Simulation summary

Calculations on 3C-SiC with rVV10 yield a highest zone-centre vibration of the computed cell of 796.0 cm⁻¹ and an energy of mixing from C and Si in the Fd-3m structure of -257.3 meV/atom.
Calculations on CaCl$_{2}$ (111) in Fm$\bar{3}$m, cubic (11.5-Å-thick slab) with PBEsol yield an ionization potential of 7.3 eV.
With PBE, we obtain for AlGaSc$_{2}$O$_{6}$ in R3, rhombohedral a volume of 11 Å³ per atom.
With PET-MAD-S 1.6 (machine-learned potential), we obtain for Nb$_{2}$TaN$_{3}$ (10$\bar{1}$0) in R32, rhombohedral (5.9-Å-thick slab) a surface energy of 3.3 J/m².
Calculations on Br substituting for Se (site 3 of 4) in NbW2MoSe8 in P-6m2 (1 in 24) with SevenNet-0 (machine-learned potential) (remark: doubtful: it includes the strain energy of another functional's geometry) yield a substitution energy of 0.8 eV.
With PBEsol, we obtain for Ti$_{2}$C (001) in Fd$\bar{3}$m, cubic (6.4-Å-thick slab) a mean distance to the nearest neighbour of 2.066 Å, a distance between the film's outermost nuclei of 4.385 Å and a shortest distance between two atoms of 2.047 Å.
Calculations on the (010) surface of MgBe3O4 in Cm (5.7 Å film) with PW91 yield an ionization potential of 6.1 eV.
Calculations on Al$_{2}$LaGe$_{2}$ (11$\bar{2}$0) in P$\bar{3}$m1, trigonal (6.5-Å-thick slab) with vdW-DF-C09 yield a density of states within about 0.2 eV of the Fermi level of 0.325 states/eV per atom.
Calculations on WThB$_{4}$ (010) in Cmmm, orthorhombic (14.4-Å-thick slab) with r²SCAN+SOC yield a calculated band gap of 0.0 eV.
With PBEsol, we obtain for the (110) surface of anatase TiO2 in I41/amd (6.7 Å film) a mean distance to the nearest neighbour of 1.840 Å, a distance between the film's outermost nuclei of 5.569 Å and a shortest distance between two atoms of 1.780 Å.
When AlN (wurtzite, P63mc) is measured, the electron affinity is 1.9 eV (298 K). Calculations on B1 AlN (001) (18.2-Å-thick slab) with r2SCAN yield an electron affinity of 1.0 eV.
With rev-vdW-DF2, we obtain for Al$_{2}$InTlBr$_{8}$ in P$\bar{1}$, triclinic a mean distance from In to its 6 nearest neighbours of 3.322 Å.
Calculations on GaInSe$_{2}$ in R3m, rhombohedral with PBEsol+D3(BJ) (remark: doubtful: the gap is so narrow that the bands may be inverted) yield a hole mass (harmonic mean over directions) of 0.093 m_e.
Calculations on VNbTa$_{2}$Ti$_{4}$Si$_{8}$ in Cmmm, orthorhombic with r²SCAN+SOC (remark: doubtful: it includes the strain energy of another functional's geometry) yield an energy of mixing from Ti2TaVSi4 and Ti2TaNbSi4 in the Pmm2 structure of 2.444 meV/atom.
With WC, we obtain for Zr$_{3}$GeO$_{8}$ in I$\bar{4}$2m, tetragonal a calculated widest gap near the Fermi level of 3.947 eV and a calculated gap between filled and empty levels of 3.947 eV.
Calculations on Zr$_{3}$CeO$_{8}$ in Pm$\bar{3}$m, cubic with PBE yield an energy of formation of -3.4 eV per atom.